Simulation summary

| Formula | Space group | Method | Speed of sound (shear waves, polycrystal) [km s⁻¹] | Elastic Debye temperature θD [K] |
|---|---|---|---|---|
| YP (yttrium phosphide) | F-43m | DFT (PBEsol) | 1.395 | 152.1 |